DFT results

compound & symmetry & system & theory & remark & result \\
\hline
SiCl$_{3}$/Mo(321) adsorption system & - & - & rev-vdW-DF2 & this method missed its lab check; some starts fell apart, so it may be short-lived & formation energy relative to HCl(g), SiH$_{4}$(g) and H$_{2}$(g) -3.77 eV \\
GaAs & - & arsenic-site germanium (GeAs), charge -1, atom: As with 4 Ga at 2.44 to 2.47 Å, 4.0 Å from the defect & HSE06 ΔSCF on r2SCAN geometries & such values missed their lab check; one k-point can split like atoms by about 0.3 eV & binding-energy shift of the As 3d photoemission peak from its position in the defect-free material -0.29 eV \\
cyclo[CH$_{2}$CH$_{2}$CH$_{2}$CH$_{2}$CH$_{2}$CH$_{2}$]_ads → cyclo[CH$_{2}$CH$_{2}$CH$_{2}$CH$_{2}$CH$_{2}$CH]_ads + H_ads at the iridium (111) surface & - & - & rev-vdW-DF2 & not checked against measurements & reaction energy relative to isolated adsorbed species, without coadsorbate interactions -0.11 eV \\
amorphous InGaZnO$_{4}$ (a-InGaZnO$_{4}$) & - & O atom (bonded to 2 In and 2 Zn; 2.76 Å from the defect) at an O vacancy holding two H (charge +2; as one H on metal and a hydroxyl; the missing O was bonded to 3 In and 1 Ga; nearest metals In at 2.1 Å, In at 2.2 Å, Ga at 2.3 Å, In at 2.4 Å and Ga at 3.4 Å) & LAK on r2SCAN geometries & such values missed their lab check; a learned potential made the glass & ¹⁷O quadrupole coupling constant (C_Q) 1.79 MHz \\
the gas-phase dissociative electron attachment e⁻ + Ta(NEt)I3 → Ta(NEt)I2 + I⁻ & - & - & r2SCAN-D4//ωB97X-D3(BJ) & not checked against measurements & reaction threshold energy from thermochemistry at 0 K 0.50 eV \\
Si on Hf's site in a stack of amorphous HfO2 and amorphous SiO2 between TiN(001) electrodes with 1.7 more O per nm² & - & 3.4 Å from the electrode's outer plane at interface 1 (with the amorphous HfO2), in the amorphous HfO2, at a site bonded to 1 N + 6 O, 8.6×10¹³ per cm² & PBEsol & one site in one model; not checked against measurements & formation energy at the electrode Fermi level, referenced to Si and hcp Hf 2.95 eV \\
non-crystalline ZrF$_{4}$ & - & reaction ZrCl3* + F* → Zr vacancy + ZrFCl3(g) at a top Zr atom (originally bonded to 6 F), 1.39 nm² supercell & ωB97M-V//r2SCAN+rVV10 & not checked against measurements; a state may be metastable; one site of one small amorphous model & etch product desorption energy 1.97 eV \\
freestanding (111)-oriented ZrO$_{2}$ thin film 5 cation layers thick, cut from the ferroelectric orthorhombic Pca2_1 phase & - & polar axis along c, 4 O per surface replaced by 2 F each, per 46 Å² cell & r2SCAN+rVV10 & not checked against measurements & relative polar displacement (film center/bulk, along P$_{bulk}$) 68 %; magnitude of the lateral cation–anion polar displacement at the film's mid-thickness 0.201 angstrom; u$_{cation}$ − u$_{anion}$ at the slab center, projected on the normal pointing to the positive face 0.061 angstrom \\
clean (110) surface of RuAl & - & surface Ru atom (bonded to 6 Al and 4 Ru, and to F of the adsorbate; level with the adsorbate-free surface's top heavy atom; one of 4 alike) beside reacted NF3 (split into N (on Al and Ru) and 3 × F (on Al and Ru)), surface coverage 1.00 nm⁻² & r2SCAN ΔSCF on r2SCAN+rVV10 geometries & its lab check passed, but had no case like this; other products may be lower & Ru 3d5/2 relative binding energy (substrate line set to zero) -0.18 eV; initial-state Ru 3d5/2 chemical shift referenced to the substrate signal -0.10 eV; final-state contribution to the Ru 3d5/2 core-level shift relative to the substrate peak -0.08 eV \\
C solute atom at the [001] symmetric tilt Σ5 (210) grain boundary in face-centred cubic Cu & - & 1 solute atom per 0.86 nm² & PBEsol & the same calculation in r2SCAN missed its lab check & min E$_{seg}$ vs. interstitial solute in bulk Cu (E$_{seg}$ < 0: segregation favored) -0.87 eV \\
F on O's site in amorphous In-Ga-Zn oxide (In:Ga:Zn = 3:1:2) & - & at an O site originally bonded to Ga at 1.90 Å, In at 2.04 Å, In at 2.20 Å & HSE06 & a learned potential made the glass; not checked against measurements; one site in one model & ΔE$_{rxn}$ of O vacancy filling (½F$_{2}$ reference, charge 0 → +1, E$_{F}$ = E$_{C}$, negative when favored) -4.46 eV; ΔE$_{rxn}$ of O vacancy filling (½F$_{2}$ reference, charge +2 → +1, E$_{F}$ = E$_{C}$, negative when favored) -3.98 eV \\
second intermediate in the aqueous cleavage of the Si-O bond of Si(OSiH3)2(OH)-OSiH3 (a cluster model of SiO2) by acid hydrolysis with H3O⁺ & - & 3 further explicit waters, etchant at 1 mol/L, associative path; at this point: adduct & B3LYP-D4/C-PCM & a structure keeps a stray imaginary mode & internuclear distance of the scissile Si–O bond to the leaving group 1.950 angstrom \\
bare TiN(100) slab & - & tricarbonyl(cycloheptatriene)molybdenum adsorbed on a full inhibitor layer of butanal (bound by butanal → C4H7O* + ½ H2; 5.6 per nm²), 1.78 nm² supercell, gas pressure 10 Pa & transition-state theory on optB88-vdW//r2SCAN+rVV10 & not checked against measurements; its electronic state is in doubt; with estimated vibrations & log10(θ) at adsorption-desorption equilibrium for the intact molecule, 250 °C, reactions ignored -6.7 \\
H2 adsorbed on Ge(100)-(2×1), with one Cl on each dimer atom & - & coverage 0.78 per nm², intact & r2SCAN+rVV10 & - & closest-contact distance between adsorbate H and surface Cl atoms not bonded to each other 3.22 angstrom; largest change in d(H–H) from the free to the adsorbed molecule 0.002 angstrom \\
Pd5SnSi & P4/mmm & r2SCAN structure & r2SCAN + Boltzmann transport with a constant relaxation time & this method missed its lab check on Hall coefficients for a constant mean free path & ordinary R$_{H}$ (B ∥ a, B → 0, 295 K) 7.61 ×10⁻¹⁰ m³/C; low-field ordinary R$_{H}$ (295 K, H ∥ c) 2.74 ×10⁻¹⁰ m³/C; orientationally averaged weak-field ordinary Hall coefficient at 295 K 5.99 ×10⁻¹⁰ m³/C \\
transition state of the gas-phase ligand metathesis of TiI₄ with SiH₂Cl₂ yielding TiClI₃ and SiH₂ClI & - & S = 0 pathway & ωB97X-D3(BJ) & - & length of the forming Si–I bond 2.73 angstrom; MBO of the forming Si–I bond 0.63 \\
4H-SiC:N (P63mc, [N] = 3.0×10²¹ cm⁻³, 6.25% of Si sites) & - & periodically repeated neutral dopants, k site coordinated by 4 C, r2SCAN lattice constants of the pristine host, site symmetry m, no SOC & r2SCAN & not checked against measurements; another form is close in energy, and other methods may prefer it & theoretical gap between occupied and unoccupied bands of the doped supercell at the sampled k-points 0.290 eV \\
SiH$_{3}$CH$_{3}$ + HCl → SiH$_{3}$Cl + CH$_{4}$ TS (protolysis, gas phase) & - & singlet pathway & ωB97X-D3(BJ) & - & magnitude of the imaginary vibrational frequency 592 cm⁻¹; internuclear distance R(Si–H) of the additional bond between the two reactant fragments 1.80 angstrom; MBO(Si–H) for the additional bond between reactants 1 and 2 0.18; Hirshfeld group charge Q of the atoms originating from the first reactant 0.27 e \\
freestanding (001)-oriented Hf$_{0.5}$Zr$_{0.5}$O$_{2}$ thin film 6 cation layers thick, cut from the ferroelectric orthorhombic Pca2_1 phase & - & each surface takes up 1 H$_{2}$O per 26 Å² cell, polar direction c, Hf and Zr ordered in alternate layers, face polarities refer to the film as cut & one-shot HSE06 on r2SCAN+rVV10 orbitals and geometries & not checked against measurements; the film left that phase as it relaxed, and what it became depends on the search & surface excess energy per unit area relative to the parent crystal and gaseous H$_{2}$O at 0 K, averaged over both sides 0.464 J m⁻²; E$_{form}$ from bulk monoclinic P21/c and free molecular H$_{2}$O at 0 K 194.4 meV per cation \\
Ti–O bond cleavage in Ti(OH)$_{3}$-OTi(OH)$_{3}$ (a cluster model of TiO$_{2}$) by Cl⁻ in aqueous solution & - & 3 additional explicit water molecules, 1 M etchant, pathway in which the metal first binds the incoming group & ωB97M-V/SMD//B3LYP-D4 & this method missed its lab check; the metal has fewer neighbors than in many solids, so may react far more easily than its film; the metal may hold too few waters; ωB97M-V's barriers on metals are below measured ones; forms with a further bridge, which can be much lower, were left out & ΔG‡ component at 25 °C from the electronic energy in vacuum 73.4 kJ/mol; implicit solvation contribution to the free energy barrier at 25 °C -19.1 kJ/mol; zero-point energy contribution to the Gibbs free energy of activation at 25 °C 0.4 kJ/mol; thermal enthalpy component of the free energy barrier at 25 °C -1.1 kJ/mol; −TΔ‡S (25 °C) 3.1 kJ/mol \\
bixbyite In$_{2}$O$_{3}$ & - & indium-site iron (FeIn), In site surrounded by 6 O atoms averaging 2.19 Å away, m$_{tot}$(q = +1) = 4 μB, m$_{tot}$(q = 0) = 5 μB & HISS & the host also self-traps holes; such barriers missed their lab check, and real ones can be far lower & classical hole capture barrier at charge 0 from the configuration coordinate diagram 0.00 eV; Marcus barrier for valence-band hole capture by the 0 charge state 0.01 eV \\
B substituting for one Si atom at a depth of 0.7 Å in Si/Ti-terminated TiSi(210) & - & axes b < c < a & rev-vdW-DF2 & - & height of the boron atom over the uppermost atoms of the pristine surface -1.01 angstrom; deviation of the boron atom from the regular lattice position 0.35 angstrom; B–Si NN distance 2.17 angstrom; B–Ti NN distance 2.47 angstrom; atoms-in-molecules (AIM) charge of boron -1.41 e; max. host atom displacement 0.24 angstrom \\
an isolated pair of neutral Na and V atoms & - & lowest electronic state found, relative to the separate atoms & scalar-relativistic Hartree-Fock & not checked against measurements & interatomic potential at 1 Å 60.79 eV; interatomic potential at 1.1 Å 39.93 eV; interatomic potential at 1.2 Å 26.21 eV; interatomic potential at 1.3 Å 17.47 eV; interatomic potential at 1.4 Å 11.95 eV; interatomic potential at 1.5 Å 8.468 eV \\
L12 ZrPt3 & Pm-3m & r2SCAN structure & r2SCAN & - & G/A (ballistic) across (001) 0.110 ×10¹⁵ S/m²; G/A (ballistic) across (110) 0.121 ×10¹⁵ S/m²; G/A (ballistic) across (111) 0.125 ×10¹⁵ S/m² \\
dissociation of adsorbed SiHI$_{3}$ into adsorbed SiI$_{3}$ and an adsorbed H atom on Ni-terminated δ-Ni$_{2}$Si(100) (axes b < a < c) & - & - & harmonic transition-state theory on optB88-vdW//rev-vdW-DF2 & the same calculation in rev-vdW-DF2 missed its lab check on barriers; it probably has a faster way to split & log10(k$_{f}$/s⁻¹) at 200 °C 12.9; log10(k$_{f}$/s⁻¹) at 300 °C 13.0; log10(k$_{f}$/s⁻¹) at 400 °C 13.0; log10 of the backward rate constant in site⁻¹ s⁻¹ at 300 °C and unit coverages 7.7; log10 γ at 300 °C, γ = reaction probability per gas-surface collision 0.0 \\
clean W(110) & - & ordered monolayer of the sulfonic acid C4H10O3S (R-SO3H → RSO3* + ½ H2, R = butyl), 4.04 molecules/nm², 2 per cell & r2SCAN+rVV10 on rev-vdW-DF2 geometries & not checked against measurements & reaction energy per molecule relative to the uncoated surface and gas-phase molecules (negative = favorable) -2.94 eV; bare-substrate work function 5.02 eV \\
clean Ru(0001) surface after addition of 4.0 Cl/nm² & - & recoil ejection of Cl from the surface, T = 0 K, cell area A = 0.76 nm², outward recoil ⊥ surface, outermost Cl bound to 3 substrate Ru atoms & r2SCAN & - & mean length of its Cl-Ru bonds to the surface (before the kick) 2.49 Å; atoms-in-molecules (AIM) charge on the kicked Cl before the impulse -0.46 e; pre-recoil average Bader net charge of the ruthenium atoms bonded to it 0.10 e \\
non-crystalline HfO$_{2}$ with 6.7 surface OH groups per square nanometer & - & reaction C2H3O2* + H2 → AcOH + H* at a full inhibitor layer of acetic acid (bound by AcOH + OH* → C2H3O2* + H2O; 6.7 per nm²), 1.19 nm² supercell, gas pressure 10 Pa & transition-state theory on ωB97M-V//r2SCAN+rVV10 & r2SCAN+rVV10 missed its lab check on layers' densities and losses; one patch of a glass that a learned potential made; with estimated vibrations & Arrhenius activation energy for desorption of the gaseous product at 250 °C 0.62 eV; decadic logarithm of the rate constant for release of the gaseous product from the surface in s⁻¹ at 250 °C 10.9 \\
CuAu-I ordered InGaAs2 & P-4m2 & As on In's site, In and Ga in alternate (001) planes (the real alloy is mostly random), charge +2, atom: In with 4 As at 2.61 to 2.68 Å, 4.2 Å from the defect & HSE06 ΔSCF on r2SCAN geometries & such values missed their lab check, which had only other elements; one k-point can split like atoms by about 0.3 eV & binding-energy shift of the In 3d photoemission peak from its position in the defect-free material 0.48 eV \\
SiMe3(OMe) adsorbed on bare α-Al2O3(0001) & - & associative (non-dissociative) adsorption at 0.73 nm⁻² & r2SCAN+rVV10 & not checked against measurements; at best metastable, as a reacted form is lower in r2SCAN+rVV10 & adsorption energy E$_{ads}$ (negative = exothermic) -2.00 eV \\
1st intermediate of aq. Si-O cleavage by HF (Si(OH)$_{2}$F-OSiH$_{3}$, cluster model for SiO$_{2}$) & - & no further explicit waters, etchant at 1 mol/L, associative path; at this point: adduct & ωB97M-V/SMD//B3LYP-D4 & - & Si-O Wiberg bond order (bond to the leaving group) 0.71; intrinsic atomic orbital (IAO) charge on the Si center 2.00 e; intrinsic atomic orbital (IAO) charge of the departing oxygen -1.03 e \\
gas-phase formation of SiH$_{2}$ClI and HCl from SiH$_{2}$Cl$_{2}$ and HI by protonolysis & - & - & CCSD(T)//ωB97X-D3(BJ) & - & reaction enthalpy ΔH$_{r}$ (298 K) 15.7 kJ/mol \\